{"formula": "4H-SiC", "sg": "P63mc", "case": "Ti on Si's site next to interstitial O, 4H polytype, charge +1, spin 1/2, on the quasi-cubic site of Si, about Cs symmetry, nucleus: Si with 4 C at 1.84 to 1.88 Å, 1.84 Å from the atom with the most spin, mean of 2 alike", "xc": "DFT-HSE06", "remark": "the isotropic part lacks core polarization", "isotropic HFCC of ²⁹Si [MHz]": 23.6, "anisotropic HF interaction constant b for ²⁹Si (defined by A∥ = a + 2b) [MHz]": -0.67}
{"formula": "sapphire (aluminum oxide)", "case": "Y_Al–Cl_O, charge +2, spin 1/2, about C1 symmetry, nucleus: Cl with 3 Al at 2.15 to 2.25 Å and 1 Y at 2.55 Å, part of the defect, 6.12 Å from the atom with the most spin", "xc": "r2SCAN on HSE06 geometries", "remark": "the isotropic part lacks core polarization; in a test radical the isotropic part was over 25% off the all-electron value", "³⁵Cl isotropic HFCC [MHz]": 0.79, "anisotropic ³⁵Cl hyperfine parameter b (A∥ = a + 2b) [MHz]": 0.93}
{"formula": "polar orthorhombic (Pca21) Hf0.75Zr0.25O2 with Sr on 3.12% of the cation sites and compensating vacancies on 1.56% of the O sites", "case": "stress-free, one quasi-random Hf23Zr8SrO63 cell, uniform polarization reversal with the polar and spacer layers swapping roles", "xc": "DFT (LDA)", "remark": "not checked against measurements", "energy difference between the reversed and initial states at fixed dopant positions [meV per formula unit]": 23.4, "spontaneous polarisation along c, taken as half the switched charge [μC cm⁻²]": 51.9}
{"formula": "SiO2 on biaxially strained Si0.5Ge0.5(001) (in-plane lattice constant of Si)", "case": "Si dangling bond (backed by two Si and one Ge, a centre of the Pb family) near the interface, 0.9 Å into the Si0.5Ge0.5 from interface 1, total charge 0, reaction: Si-H + H2O → Si-OH + H2", "xc": "r2SCAN + harmonic transition-state theory", "remark": "one path at one site in one model; only H's modes are counted; no tunnelling; not checked against measurements", "kinetic isotope effect on the reverse rate constant, kH/kD, at 125 °C": 2.2, "kinetic isotope effect on the reverse rate constant, kH/kD, at 400 °C": 2.1}
{"formula": "HfO2 with an interfacial layer of SiO2 on Si0.75Ge0.25(001) strained to match silicon", "case": "Si atom (bonded to 1 H at 1.49 Å, 1 O at 1.68 Å, 1 Si at 2.34 Å and 1 Ge at 2.42 Å; bonded to the added H; 0.3 Å into the Si0.75Ge0.25 from the Si0.75Ge0.25/SiO2 interface at the channel's upper face) at an O vacancy with added H and OH (charge 0; 0.2 Å into the amorphous SiO2 from the Si0.75Ge0.25/SiO2 interface at the channel's upper face) in a stack", "xc": "HSE06 ΔSCF", "remark": "atoms' shifts narrowly missed their lab check; one small model of the interface; the alloy is an ordered stand-in; the frozen core made Si's shifts 12% too large in test molecules", "Si 2p core-level shift relative to the mean binding energy inside defect-free Si0.75Ge0.25 [eV]": 1.25}
{"formula": "BiSbTe3", "sg": "P2/m", "case": "Er on Bi's site, an ordered alloy", "xc": "DD-RSH-CAM", "remark": "this method missed its lab check", "only stable charge state q [e]": 0.00}
{"formula": "bare rutile-phase TiO2(110) slab", "case": "etch step NF3(g) → 2 F (each on 1 Ti) + NF (on 1 O), with the surface's Ti-O parted (NF3 breaking its N-F bond), in-plane supercell area: 1.15 nm2", "xc": "ωB97M-V//r2SCAN+rVV10", "remark": "not checked against measurements; sensitive to the slab's thickness", "activation energy Ea, referenced to the adsorbed state [eV]": 1.09, "transition-state energy relative to the separated reactants [eV]": 0.60, "reverse activation energy [eV]": 4.52, "overall energy barrier (largest energy rise from any state to any later state) [eV]": 1.09}
{"formula": "non-crystalline In–Ga–Zn oxide with [In]:[Ga]:[Zn] = 2:3:1", "case": "In atom (bonded to 6 O; 3.97 Å from the defect) at an O vacancy with one H 4.2 Å away (charge -1; as H on metal; the missing O was bonded to 2 In and 2 Ga; the metals nearest to the vacant site are In at 1.6 Å, Zn at 1.8 Å, Ga at 1.9 Å, Ga at 3.1 Å and Ga at 3.6 Å)", "xc": "HSE06 on r2SCAN geometries", "remark": "such values missed their lab check, which had only other elements; a learned potential made the glass; it may ionize in a larger cell; metals trap two of the electrons, and in HSE06 such forms are almost never as stable as charge +1", "C_Q(¹¹⁵In) [MHz]": -229}
{"formula": "Al_5 cluster on the bare buckled-dimer Ge(100) surface in its p(2×2) cell", "case": "lowest-energy geometry found, no chemical reaction with the support", "xc": "rev-vdW-DF2", "remark": "the same calculation in r2SCAN+rVV10 missed its lab check; the intact adatom is only metastable; a much lower form may have been missed; rests on an intact structure that is metastable against reacting with the surface; the flat form isn't level", "energy per atom to break the cluster up completely into isolated adatoms on the surface [eV]": 0.57}
{"formula": "the reaction Si3H8* → SiH3SiH2SiH2* + H* on Si-terminated C54-TiSi2(111) precovered with 10.3 CH3 per nm²", "case": "1.36 nm² cell", "xc": "harmonic transition-state theory on rev-vdW-DF2", "remark": "this method missed its lab check on clean surfaces' barriers; the surface itself rearranges; it may split as it lands; the layer has a lower arrangement that the search missed; the layer rearranges into a lower form than its reference; may include a further rebuilding of the surface; the barrier may be too low, as DFT didn't follow the whole path", "log10(k1/s⁻¹), forward step, T = 200 °C": -5.8, "log10(k1/s⁻¹), forward step, T = 300 °C": -2.7, "log10(k1/s⁻¹), forward step, T = 400 °C": -0.6}
{"formula": "hexagonal VN (vanadium mononitride)", "sg": "P-6m2, no. 187", "case": "Ge impurity, element-rich limits at μi = μi(pure element) or where a vacancy formation energy reaches zero, other compounds neglected", "xc": "optB86b-vdW on r2SCAN geometries", "remark": "not checked against measurements", "activation energy for interstitial diffusion at equilibrium under V-rich conditions, referenced to the most stable site [eV]": 8.21, "activation energy for interstitial diffusion at equilibrium under N-rich conditions, referenced to the most stable site [eV]": 10.32}
{"formula": "bare Ir(111)", "case": "ordered monolayer of the phosphonic acid C18H39O3P (R-PO(OH)2 → RPO3* + H2, R = octadecyl)", "xc": "r2SCAN+rVV10 on rev-vdW-DF2 geometries", "remark": "not checked against measurements; a thicker slab probably binds a little more strongly; a small difference, which magnifies errors", "ΔE per added molecule (3.93 → 4.49 molecules/nm², ΔE < 0 favorable) [eV]": -3.4, "ΔE per added molecule (4.49 → 5.24 molecules/nm², ΔE < 0 favorable) [eV]": -1.4}
{"formula": "Cu at the coincidence interface of Ir(111) with O-terminated α-quartz SiO2(0001)", "case": "most stable site, one solute atom per 0.83 nm², matched at 13:4 surface cells, rotated by 13.9°, SiO2 strained by -0.4% and -0.4%", "xc": "DFT-r2SCAN", "remark": "an idealized interface, with no sites tried inside the SiO2; the partner has distorted", "d_min(Cu-O) at the Cu solute [Å]": 1.87, "Q_Bader(Cu solute) [e]": 0.90, "Voronoi volume VV of solute Cu [Å³]": 11.5}
{"formula": "P42/nmc tetragonal ZrO2, Tm on 6.25% of cation sites, compensating O vacancies on 1.56% of O sites", "case": "unstressed, disorder represented by a single Zr30Tm2O63 quasirandom cell", "xc": "r2SCAN+rVV10", "volume/cation [Å³]": 33.63}
{"formula": "elementary step Rh(acac)(CO)2* → Rh(acac)(CO)* + CO* on the rhodium (211) surface predosed with 5.6 Al per nm²", "case": "1.78 nm² cell, acac: acetylacetonate", "xc": "RPBE//rev-vdW-DF2", "remark": "the clean surface's value is doubtful; it binds differently on the clean surface", "coverage-induced shift of the transition-state energy from its clean-surface value, both relative to the gas phase [eV]": -0.96}
{"formula": "hydroxylated wurtzite ZnO(0001), with 5.6 bridging OH per nm²", "case": "C atom (in C4H10Ga; bonded to 3 H and C; one of 2 alike) of reacted GaEt3 (split into C4H10Ga (on O) and C2H5 (on Zn)), coverage 0.92 per nm²", "xc": "r2SCAN ΔSCF on r2SCAN+rVV10 geometries", "remark": "its lab check passed, but had no case like this; the slab has an unscreened polarization field; the slab's own field lowers the top's lines by roughly 0.2 eV against the substrate's; other products may be lower", "C 1s core-level binding energy (CLBE, from the surface's pre-adsorption vacuum level, aligned to one measured peak) [eV]": 287.94}
{"formula": "dissociation of adsorbed Al(C2H5)Cl2 into adsorbed AlCl2 and C2H5 on the Al-terminated (110) surface of D0₂₃ ZrAl3", "xc": "rev-vdW-DF2", "remark": "this method missed its lab check; no saddle was found on the path", "energy of the highest point on the proposed path relative to the adsorbed reactant [eV]": 0.34, "highest energy on the proposed pathway, relative to the vapor-phase reactant [eV]": -1.67}
{"formula": "α-cristobalite SiO2(101) surface with 4.9 single silanol groups per nm²", "case": "C atom (in C6H20HfN3O3Zr; bonded to 3 H and N; one of 6 alike) of the adsorbed product of the step Zr-O-H* + Hf(NMe2)4 → Zr-O-Hf(NMe2)3* + HNMe2 (earlier: ZrCl4 binds at O-H and loses Cl as HCl, then H2O replaces the grafted group's Cl with OH, releasing HCl (three times)), coverage 0.61 × 10¹⁴ cm⁻²", "xc": "HSE06 ΔSCF on r2SCAN+rVV10 geometries", "remark": "not checked against measurements; the product may have lower forms", "core-level C 1s binding-energy shift relative to C bonded to 3 H and N in gaseous Hf(NMe2)4, a mean over 8 such atoms [eV]": -0.17}
{"formula": "the aqueous cleavage of the Si-N bond of SiF3-N(CH3)2 (a cluster model of SiCN) by water (helped by H3PO4)", "case": "3 further explicit waters, etchant at 1 mol/L, associative path", "xc": "PBE0-D3(BJ)/SMD//B3LYP-D4", "remark": "this method missed its lab check", "free energy of the pre-reaction complex with respect to the isolated reactants at 25 °C [kJ/mol]": 22.2, "activation free energy ΔG‡ from the isolated reactants to TS1 at 25 °C (H transfer with formation of the Si-O bond) [kJ/mol]": 29.4, "G(first intermediate, adduct) − G(separated reactants) at 25 °C [kJ/mol]": -47.0, "relative free energy of TS2 at 25 °C (Si-O bond formation, separated reactants taken as zero) [kJ/mol]": -14.2, "free energy of intermediate 2 (an adduct) with respect to the isolated reactants at 25 °C [kJ/mol]": -57.8, "ΔG‡(TS3) relative to separated reactants (Si–O scission + 2 H transfers, 25 °C) [kJ/mol]": 1.0}
{"formula": "HfZrO4", "sg": "Pc", "case": "Ag on Hf's site, net spin 0 μB at charge -1 and 1 μB at charge -2", "xc": "DD-r2SCAN", "remark": "the host also self-traps holes; such values missed their lab check", "Eem for hole capture at q = -2 (vertical, if radiative) [eV]": 1.00, "vertical optical transition energy for hole ionization at q = -1 [eV]": 3.19}
{"formula": "hexagonal NbSi2 (niobium disilicide)", "sg": "P6_222, no. 180", "case": "V_Si–P complex, P with 5 Nb and 7 Si neighbors, incl. vacancy formation, μ_P from PH3 with H2 released, μ_Si from pure Si", "xc": "RPBE on rescaled r2SCAN geometries", "remark": "not checked against measurements", "dissolution energy neglecting zero-point vibrations [eV]": 0.10, "E_sol incl. r2SCAN ZPE [eV]": -0.07}
{"formula": "a-InZnO (In:Zn = 5:1)", "case": "O atom (neighbours In at 2.08 Å (which has 5 O), In at 2.14 Å (6 O), In at 2.21 Å (6 O), In at 2.30 Å (6 O)), quenched structure 5, no defects", "xc": "LAK ΔSCF on r2SCAN geometries", "remark": "not checked against measurements; a learned potential made the glass", "O 1s chemical shift in binding energy, referenced to the average of all O sites in the defect-free film [eV]": 0.21}
{"formula": "substitutional Ti (for Ni) at the NiAl/wurtzite-AlN (110)/(000-1) coincidence interface, AlN N-terminated", "case": "interfacial solute density of one atom per 0.93 nm², 8:11 surface cells in coincidence at 12.4°, AlN side strained by 3.7% and -2.7%", "xc": "DFT-PBEsol", "remark": "the same calculation in r2SCAN missed its lab check; an idealized interface, with no sites tried inside the AlN; the conductor would break within itself first", "Rice-Wang change in cleavage work per impurity atom (negative when embrittling), impurity left on the NiAl side of the cleaved interface [eV]": -0.53}
{"formula": "bare Si0.5Ge0.5(100), with buckled dimers (p(2×2))", "case": "O atom (bonded to O, and to Si of the surface) of intact adsorbed O2, coverage 0.82 per nm²", "xc": "r2SCAN ΔSCF on r2SCAN+rVV10 geometries", "remark": "not checked against measurements; one random arrangement of the alloy; at best metastable, as a reacted form is lower; less sure, as electrons probably drifted into a level that the hole pulls down", "XPS chemical shift of O 1s vs. O bonded to 2 H in H2O(g) [eV]": -3.51, "O 1s core-level shift minus its initial-state part, relative to O bonded to 2 H in gas-phase H2O [eV]": -4.73}
{"formula": "amorphous Ga2O3", "case": "H atom (neighbours Ga at 1.67 Å (which has 3 O), Ga at 1.97 Å (4 O); nearest O at 2.50 and 2.51 Å) at an O vacancy holding one H (charge 0; as H on metal; the missing O was bonded to 3 Ga; nearest metals Ga at 1.5 Å, Ga at 1.7 Å, Ga at 2.7 Å, Ga at 2.8 Å and Ga at 3.4 Å)", "xc": "HSE06 on r2SCAN geometries", "remark": "not checked against measurements; a learned potential made the glass; this form is never the stable one in HSE06", "isotropic hyperfine constant A_iso of ¹H [MHz]": 152, "smallest-magnitude principal value of the ¹H hyperfine tensor [MHz]": 145, "principal value of A(¹H) with the second-largest magnitude [MHz]": 148, "largest-magnitude principal value of the ¹H hyperfine tensor [MHz]": 164}
{"formula": "interstitial O near the a-SiO2/a-InGaZnO4 interface", "case": "1.8 Å from interface 1 in a-SiO2, bonded to 2 Si for q = +2 and to 2 Si for q = -2", "xc": "DFT-r2SCAN", "remark": "one site in one model; includes a wider rearrangement of the stack; the defect moves or rebonds away from this site; not converged with the cell's size; an unsure charge correction; its depth differs with its charge; the same calculation in HSE06 missed its lab check", "effective Hubbard correlation energy U of the defect at charge +1 [eV]": -0.57}
{"formula": "aqueous oxidation of an edge SiHF-Si linkage in an H-terminated 10-atom Si cluster that represents the (100) surface, by H2O2 in the presence of HF", "case": "3 extra waters included explicitly, relative to the preassociated etchant at 1 M, multistep oxidation path", "xc": "r2SCAN-D4/SMD//B3LYP-D4", "remark": "this method missed its lab check; the change with temperature is unreliable", "log10 of the reaction rate per bond in 1/s from the Eyring equation at 80 °C with the preassociated etchant complex at 1 M": 4.7}
{"formula": "a 6-atom Sn cluster on Si(111), with one CH3 on each top Si atom", "case": "unreacted with the surface", "xc": "DFT-PBEsol", "remark": "the same calculation in r2SCAN+rVV10 missed its lab check", "heaped or upright form energy, taken relative to the flat-lying form [eV]": -1.58}
{"formula": "HF2⁻-induced Si–Si cleavage of SiH(SiH3)2-SiH3 in water (cluster model for Si)", "case": "with 4 extra explicit water molecules and 1 M etchant, via an associative route other than the lowest route identified", "xc": "ωB97M-V/C-PCM//B3LYP-D4", "remark": "this method missed its lab check; rough, as a constrained structure stands in for a saddle", "Gibbs energy of activation at 25 °C taken as the largest increase from the reactants or any preceding minimum [kJ/mol]": 119.0}
{"formula": "Br adsorbed on clean Mo(100), coverage 10.1 nm⁻²", "case": "removal of one surface atom as MoBr5(g), in-plane supercell area: 0.79 nm2", "xc": "r2SCAN+rVV10", "remark": "not checked against measurements; an upper bound; r2SCAN+rVV10's magnetism here may be an artefact", "energy cost of removal at the easiest site found, with any ligands abstracted from the surface [eV]": 7.95}
{"formula": "N on Ge's site with added H near the interface of pseudomorphic Si0.5Ge0.5 on Si(001)", "case": "3.1 Å from interface 1 on the Si0.5Ge0.5 side", "xc": "DFT-HSE06", "remark": "one site in one model; the passivant doesn't stay bonded at the defect; this method missed its lab check", "0/-1 CTL relative to the Si0.5Ge0.5 VBM [eV]": 0.51}
{"formula": "HfN/ZnO/HfN stack in short circuit ((0001)-oriented wurtzite film, Hf-terminated (111) electrodes)", "case": "8 cation planes thick, rock-salt HfN strained to fit the film, single domain, at the interface that the polarization points toward", "xc": "r2SCAN+rVV10", "remark": "not checked against measurements; an interface reacted; the film reconstructed here", "areal density of O(film)–Hf(electrode) contacts [per nm²]": 33.3, "closest O(film)···Hf(electrode) contact [Å]": 2.17, "average length of interfacial contacts between O atoms of the film and Hf atoms of the electrode [Å]": 2.17}